CH3CH* dissociation to CH2CH* and H* on the Mo/N termination of β-Mo2N(001) was studied in harmonic transition-state theory on rev-vdW-DF2 (remark: this method missed its lab check on barriers), where its 200 °C forward rate constant, log10(k/s⁻¹) equals 9.0, its 300 °C forward rate constant, log10(k/s⁻¹) equals 9.7, its 400 °C forward rate constant, log10(k/s⁻¹) equals 10.2 and its log₁₀(k_−1/s⁻¹), reverse step, per site with θ = 1 for each reacting adsorbate, T = 300 °C equals 5.9.

wurtzite GaN with 2.08% Be on the cation sublattice and 2.08% O on the anion sublattice (zero stress, single Ga47BeN47O SQS, monodomain state) was studied in HSE06 (remark: not checked against measurements), where its piezoelectric tensor element e33 equals 0.80 C m⁻², its piezoelectric tensor element e31 equals -0.37 C m⁻², its piezoelectric tensor element e15 equals -0.27 C m⁻² and its effective e31 of a clamped film equals -0.56 C m⁻².

The reaction SiCl2(g) + CH3* → CH2(SiHCl2)* (insertion in a surface bond) at a surface Si atom on otherwise H-covered 4H-SiC(0001) (a neighbouring Si bears H, 0.98 nm² cell) was studied in ωB97M-V//r2SCAN+rVV10 with a CCSD(T) cluster correction (remark: not checked against measurements), where its activation energy from the adsorbed state equals 2.16 eV, its apparent barrier referenced to separated reactants equals 1.80 eV, its reverse barrier equals 3.38 eV and its E_a,overall (largest energy increase from any state to a later one) equals 2.16 eV.

a single Cu adatom at a B step (with a triangular microfacet), with Ge in every second site of its edge, of Cu(111) was studied in GGA-PBEsol (remark: the same calculation in r2SCAN+rVV10 missed its lab check on metal adatoms; the added element's arrangement is assumed), where its adsorption energy at the step foot, relative to the free atom (negative = bound) equals -3.678 eV.

The reaction Hacac → acac* + H* (by O-H scission; Hacac = acetylacetone (enol)) on m-ZrO2(-111) hydroxylated with 4.5 bridging OH nm⁻² (1.33 nm² supercell) was studied in rev-vdW-DF2//r2SCAN+rVV10 (remark: r2SCAN+rVV10 missed its lab check on barriers; a lower path may exist), where its activation barrier from the adsorbed state equals 0.15 eV and its transition-state energy referenced to the reactants at infinite separation equals -0.87 eV.

Within rev-vdW-DF2, Sn(NMe2)4 adsorbed on bare TiN(100) (coverage 0.86 per nm², intact) (remark: at best metastable, as a reacted form is lower in r2SCAN+rVV10) is found to have a length of the shortest adsorbate-to-surface N-Ti bond of 2.54 Å.

Within ωB97M-V//ωB97X-D3(BJ), gaseous SiI(OMe) (name: iodo(methoxo)silicon) is found to have an I 5p contribution to the orbital from which the electron is removed in vertical ionisation of 50 %, a Si 3s contribution to the orbital from which the electron is removed in vertical ionisation of 22 %, a Si 3p contribution to the orbital from which the electron is removed in vertical ionisation of 21 % and a r.m.s. radius of the orbital that loses an electron on vertical ionisation of 2.1 Å.

Antimony on the hafnium site in orthorhombic HfZrO4 [No. 65] was studied in HSE06 (remark: this method missed its lab check), where its maximum stable charge state, q_max equals 1 e and its lowest thermodynamically stable charge state equals -1 e.

Within ωB97X-D3(BJ), gaseous MoCp(allyl)(CO)⁺ (doublet, cation of: (allyl)(carbonyl)(cyclopentadienyl)molybdenum) is found to have a Hirshfeld spin population on the allyl ligand of 0.04 and a Hirshfeld fragment spin population ρ_spin of the carbonyl ligand of 0.01.

Within harmonic transition-state theory on r2SCAN+rVV10//rev-vdW-DF2, the loss of one H atom from a ligand of adsorbed Mo(acac)2 yielding Mo(CH3C(O)CHC(CH2)O)(acac)* and H* on Mo(321) (acac: acetylacetonate) (remark: the same calculation in rev-vdW-DF2 missed its lab check on barriers) is found to have a 200 °C forward rate constant, log10(k/s⁻¹) of 13.0, a 300 °C forward rate constant, log10(k/s⁻¹) of 13.1, a 400 °C forward rate constant, log10(k/s⁻¹) of 13.1 and a log₁₀(k_−1/s⁻¹), reverse step, per site with θ = 1 for each reacting adsorbate, T = 300 °C of 3.9.

Within scalar-relativistic PBE0, a two-atom system of uncharged O and Ne in free space (lowest-lying state found, measured from the free-atom dissociation limit) (remark: not checked against measurements) is found to have an interaction energy at a separation of 0.7 Å of 65.17 eV, an interaction energy at a separation of 0.8 Å of 37.32 eV, an interaction energy at a separation of 0.9 Å of 22.22 eV, an interaction energy at a separation of 1 Å of 13.87 eV, an interaction energy at a separation of 1.1 Å of 9.130 eV and an interaction energy at a separation of 1.2 Å of 6.369 eV.

A Cl atom (in Cl3W; bonded to W, and to W of the surface) of reacted WCl5 (split into Cl3W (on W) and 2 × Cl (on W)) on uncovered (110) face of tungsten (adsorbate coverage of 0.88 per nm²) was studied in RPBE ΔSCF on r2SCAN+rVV10 geometries (remark: its lab check passed, but had no case like this; other products may be lower), where its Cl 2p3/2 XPS peak position on a Fermi-referenced binding-energy scale calibrated with one measured line equals 199.11 eV.

Within r2SCAN+rVV10, the reaction Si-CH3 + H2 → Si-H + CH4 of one molecule with one Si-CH3 bond in OSG (SiCOH) with one methyl group per Si atom (modeled as Si22C22O33H66) (at one 1.85 Å bond picked for a low product, with the attacked Si bonded to 3 O and 1 C, and the leaving C to 3 H and 1 Si at angles of 110°, 110° and 113° to the bond, before the molecule comes) (remark: the glass is a bond-switching model) is found to have a Bader charge on the attacked Si atom of 3.15 e and a partial charge (Bader) on the leaving C of -0.75 e.

Within r²SCAN, TaPt3 [Pmmn] (r2SCAN structure, axes a < c < b) is found to have a product of bulk resistivity and electron mean free path for current along a, with constant mean free path of 12.9 ×10⁻¹⁶ Ω m², a product of bulk resistivity and electron mean free path for current along b, with constant mean free path of 12.8 ×10⁻¹⁶ Ω m², a ρ₀λ product along c (constant mean free path approximation) of 29.7 ×10⁻¹⁶ Ω m² and a ρλ product (constant mean free path, from the direction-averaged conductivity) of 15.9 ×10⁻¹⁶ Ω m².

the gas-phase dissociation AlH2Me → AlHMe + H was studied in r2SCAN-D4//ωB97X-D3(BJ) (remark: not checked against measurements), where its energy required to break the bond at T = 0 K equals 3.43 eV.

amorphous InGaZnO4 generated with a cooling rate of 270 K/ps (free of defects) was studied in r2SCAN with semicore states (remark: such values missed their lab check, which had only other elements; a learned potential made the glass), where its site-averaged absolute QCC (C_Q) of In-115, mean across 8 quenched structures equals 231 MHz, its average magnitude of the ¹¹⁵In quadrupole coupling constant C_Q, lowest of 8 melt-quenched structures equals 216 MHz, its ¹¹⁵In ⟨abs(C_Q)⟩ (max over 8 quenched cells) equals 247 MHz and its scatter (1σ) of the mean size of the quadrupole coupling C_Q of ¹¹⁵In (over 8 quenched samples) equals 12 MHz.

dissociation of adsorbed SiBr3CH3 into SiBr2CH3* and Br* on Si-terminated Mo3Si(110) was studied in harmonic transition-state theory on rev-vdW-DF2 (remark: this method missed its lab check on barriers; an adsorbed state has a lower form, perhaps behind a barrier; DFT didn't follow the whole path), where its 200 °C forward rate constant, log10(k/s⁻¹) equals 10.4, its 300 °C forward rate constant, log10(k/s⁻¹) equals 10.8 and its 400 °C forward rate constant, log10(k/s⁻¹) equals 11.0.

A Ga atom (bonded to 4 O; 2.32 Å from the defect) at interstitial H (charge +1; as a hydroxyl; nearest metals Ga at 2.3 Å, Ga at 2.4 Å, Ga at 2.6 Å, Zn at 2.7 Å and In at 2.7 Å) in amorphous InGaZnO_x (In/Ga/Zn molar ratio 2/2/1) was studied in r²SCAN (remark: such values missed their lab check; a learned potential made the glass), where its nuclear quadrupole coupling constant C_Q of ⁷¹Ga equals 19.3 MHz and its η_Q equals 0.42.

Within r2SCAN+rVV10, the reaction Si-O + H2O → Si-OH + H-O of one molecule with one Si-O bond in amorphous phase of La2Si2O7 (for the bond with the lowest-lying transition state identified) (remark: barely checked against measurements; a learned potential made the glass; probably about 0.2 eV too low, to judge by coupled cluster on molecules; the search is unsure in glasses with a metal; the attacked bond doesn't fully break; includes the molecule's move from another atom, where it may react more easily) is found to have an activation barrier ΔE‡ referenced to the molecule's most stable precursor state at the bond of 0.49 eV.

PhSH adsorbed on Si(100)-(2×1), with one OH and one H on each dimer, and every OH on the same side of the row (intact molecule, surface coverage 0.85 nm^-2) was studied in r2SCAN+rVV10, where its closest H···S hydrogen-bonding contact, surface O-H as donor equals 2.38 Å.

Within RPBE on rescaled PBEsol geometries, a free-standing 1.87 nm thick (111) film of CoAl [Pm-3m] (23 atomic layers, both faces Al-terminated) (remark: this method missed its lab check on elements' work functions) is found to have a work function of 4.50 eV.

The carbon-silicon pair (C_O–Si_Hf) in ferroelectric orthorhombic HfO2 (ground-state configuration in each charge state) was studied in DD-r2SCAN (remark: not checked against measurements), where its lowest eigenvalue of the elastic dipole tensor in charge state -2, with the Fermi level at the VBM (positive for lattice expansion) equals -6.1 eV, its intermediate principal component of the defect elastic dipole in charge state -2, Fermi energy at the valence-band maximum, positive for a defect that expands the host equals 10.0 eV and its highest principal component of the elastic dipole tensor, P_max (charge state -2, Fermi level at the valence band maximum, positive for expansion of the host) equals 17.4 eV.

the gas-phase dissociative ionization e⁻ + TiCpBr2 → TiCpBr + Br⁺ + 2 e⁻ was studied in PBE0-D3(BJ)//ωB97X-D3(BJ) (remark: not checked against measurements), where its thermochemical reaction threshold ΔE(0 K) equals 15.49 eV.

CH3NH dissociation into CH3 and NH on the Si-terminated (011) surface of PtSi (lattice axes b < a < c) was studied in harmonic transition-state theory on optB88-vdW//rev-vdW-DF2 (remark: the same calculation in rev-vdW-DF2 missed its lab check on barriers), where its 200 °C forward rate constant, log10(k/s⁻¹) equals -14.8, its 300 °C forward rate constant, log10(k/s⁻¹) equals -10.0 and its 400 °C forward rate constant, log10(k/s⁻¹) equals -6.6.

the gas-phase electron–BHF collision process yielding the BF⁺ fragment ion, a neutral H atom and 2 free electrons was studied in ωB97M-V//ωB97X-D3(BJ) (remark: not checked against measurements), where its thermochemical reaction threshold ΔE(0 K) equals 13.03 eV.

An O atom (bonded to C and Rh; one of 6 alike) of gaseous tris(acetylacetonato)rhodium (Rh(acac)3) (isolated molecule) was studied in r2SCAN on r2SCAN+rVV10 geometries, where its Bader atomic charge q(O) in the electronic ground state equals -1.10 e and its Q_Bader of O (final state, incl. core-hole charge) equals -0.69 e.

a-In-Ga-Zn-O (In:Ga:Zn = 2:1:3) containing an H_i defect (realization no. 7 of the 162-atom cell, electron chemical potential at the CBM, atomic reference ½H2) was studied in HSE06 (relaxed in HSE06) (remark: a learned potential made the glass; the activation energy is too high, to judge by measurements), where its combined formation (lowest) and long-range migration energy, E_f + E_b, in the +1 charge state equals 0.22 eV.

An In atom (bonded to 5 O at 2.08 to 2.35 Å) in amorphous InGaZnO_x (In/Ga/Zn molar ratio 1/1/2) (defect-free quenched configuration #4) was studied in HSE06 on r2SCAN geometries (remark: such values missed their lab check, which had only other elements; a learned potential made the glass), where its ¹¹⁵In NQCC (C_Q) equals -262 MHz.

Within r2SCAN+rVV10, BCl3 adsorbed on bare Ge(100), with buckled dimers (p(2×2)) (coverage 0.78 per nm², intact) (remark: partly dissociated, with a bond stretched by over 18%; at best metastable, as a reacted form is lower in r2SCAN+rVV10) is found to have a length of the shortest adsorbate-to-surface Cl-Ge bond of 2.43 Å, a length of the shortest adsorbate-to-surface B-Ge bond of 2.11 Å and a maximum adsorption-induced B–Cl bond length change of 0.388 Å.

antipolar orthorhombic (Pbca) ZrO2 with Ta on 12.5% of the cation sites and N on 6.25% of the anion sites (stress-free, one quasi-random Zr28Ta4O60N4 cell) was studied in r2SCAN+rVV10, where its average volume per cation equals 33.32 Å³.

Within ωB97X-D3(BJ), the reactant complex of the gas-phase ligand exchange MoOCl4 + SiH3N(CH3)2 → MoO(N(CH3)2)Cl3 + SiH3Cl (singlet state) is found to have a silicon–chlorine distance for the bond that the reaction forms of 3.16 Å and a Mayer bond order of the new Si–Cl bond made by the reaction of 0.07.

Within RPBE, a 5-atom Ti cluster on bare ZrN(100) (lowest form found, unreacted with the surface) (remark: the same calculation in r2SCAN+rVV10 missed its lab check; the program warned about an electronic state) is found to have an E_detach (one atom to an isolated adatom) of 1.18 eV.